Computed values

## bare (110) face of molybdenum, reaction Mo(CO)6 → Mo(CO)5* + CO* at a full inhibitor layer of benzotriazole (bound by benzotriazole → C6H5N3*; 2.0 per nm²), 1.54 nm² cell
rev-vdW-DF2//r²SCAN+rVV10 results
remark: not checked against measurements; the inhibitors move aside, over an unknown barrier
reaction energy with the products still adsorbed, referenced to the separated reactants: -1.60 eV

## P4mm BaTiO₃(001) slab between two RuO₂-terminated SrRuO₃(001) electrodes held at the same potential, 25 cation planes thick, ending in BaO, cubic perovskite SrRuO3 strained to fit the film, abrupt single-domain model
TASK on r²SCAN+rVV10 geometries results
remark: not checked against measurements; sensitive to spin; a band edge is near the Fermi level in r2SCAN+rVV10, so carriers may spill into the film
Ez in the film (+z along the out-of-plane polarization): -2.1 MV/cm

## C-decorated (11-21)[1-100] symmetric tilt grain boundary in hcp Ru, interstitial, 2.39 solute atoms per nm²
PBEsol + Landauer transport results
remark: the same calculation in r2SCAN missed its lab check on pure metals' clean boundaries
solute-induced increase in specific grain boundary resistance: 0.145 fΩ m²
ASR (area-specific resistance): 0.543 fΩ m²
average probability of electron reflection: 45.9 %
Landauer–Büttiker conductance per unit area: 0.8446 ×10¹⁵ S/m²

## diamond cubic Si, silicon vacancies, charge +2
HSE06 (partly with r²SCAN force constants) + T-matrix results
remark: not checked against measurements; the change in the bonds probably reaches beyond the atoms calculated; from a small supercell, whose images affect the defect strongly; a lower structure may have been missed; this charge state may not be the stable one; rough, as an atom is too loosely held to be harmonic
resonant frequency of phonon–defect scattering: 1.9 THz